* CeAg₂NaCl₈ (space group #10): r2SCAN+rVV10 formation energy -1.54 eV per atom